1. HF adsorbed on bare θ-TaN(0001), ending in Ta, coverage 1.12 per nm², reacted: split into F (on Ta) and H (on Ta), 1 F-H bond opened: vdW-DF2 (remark: the surface is metastable, as it has a lower form) shortest bond from adsorbate F to surface Ta 2.25 Å